First-principles data

At the GGA-PBEsol level, FeAl2O4 (Fd-3m) (+1.5% biaxial strain in the (001) plane) shows a largest atomic spin magnetic moment of 3.459 μB, an E_strained − E_unstrained of 2.896 meV/atom and a mean biaxial stress (tension positive) of 3.371 GPa.
According to revPBE, Ba3TaTi2O9 (No. 123) (uniaxial strain ∥ [100]: -4.5%, transverse dimensions constant) has a largest atomic spin magnetic moment of 0.000 μB.
According to r2SCAN meta-GGA, V3In2O8 (No. 100) has a largest atomic spin magnetic moment of 0.970 μB.
According to PBE+U, SrCa4Fe2O8 (No. 139) has a largest atomic spin magnetic moment of 3.000 μB.
At the rVV10 level, Sr2CoWS6 (Fm-3m) (at 8 GPa) shows a largest atomic spin magnetic moment of 0.741 μB.
At the PW91 level, Mn2HgSeTe2 (No. 156) (remark: not the ground state) shows a largest atomic spin magnetic moment of 4.274 μB.
According to GGA-PBEsol, ordered MnS0.5Se0.5 (No. 187) (under uniaxial strain of +2% in the [1-100] direction) has a largest atomic spin magnetic moment of 3.700 μB, an E_strained − E_unstrained of 1.177 meV/atom and a σ (uniaxial, tension positive) of 1.462 GPa.
According to GGA-PBEsol, MnFe2Al (No. 139) has a largest atomic spin magnetic moment of 2.156 μB.
According to HSE06 hybrid DFT, a sheet of FeGaO2Br2 has a largest atomic spin magnetic moment of 4.091 μB.
At the r2SCAN meta-GGA level, a two-dimensional crystal of CoCl2 (cobalt chloride) shows a largest atomic spin magnetic moment of 2.632 μB.
According to GGA-PBE, V6Ni16Ge7 (No. 225) has a largest atomic spin magnetic moment of 1.170 μB.
At the r2SCAN meta-GGA level, Mn3P4O6F6 (I-43m) shows a largest atomic spin magnetic moment of 4.600 μB.
As measured, Fe2S3O12 (monoclinic, P21/c) has an ordered moment of 4.52 μB (for Fe, 4.2 K, both Fe sites constrained equal, powder neutron diffraction). According to GGA-PBEsol, rhombohedral Fe2S3O12 (-1% (0001) biaxial strain) has a largest atomic spin magnetic moment of 4.048 μB, an E_strained − E_unstrained of 0.809 meV/atom and a mean biaxial stress (tension positive) of -0.678 GPa.
At the GGA-PBEsol level, La3TiAl2O9 (P4/mmm) (remark: doubtful) shows a largest atomic spin magnetic moment of 0.422 μB.
According to PBE0, Mn2P2O7 (manganese pyrophosphate) (No. 14) (remark: not the ground state) has a largest atomic spin magnetic moment of 4.596 μB.
At the GGA-PBE level, LiCo2O4 (No. 10) (under uniaxial strain of +1.5% in the [010] direction) shows a largest atomic spin magnetic moment of 0.345 μB and a σ (uniaxial, tension positive) of 3.595 GPa.